Computed values

| Compound | Space group | Theory | Remark | Alloy formation enthalpy from the F$\bar{4}$3m parent compounds ZrPtNi$_4$ and ZrPtPd$_4$ [meV per atom] |
|---|---|---|---|---|
| intermetallic ZrPtNiPd$_3$ | R3m | DFT-LDA | doubtful: the cell and its end members may not have kept one structure | 1.362 |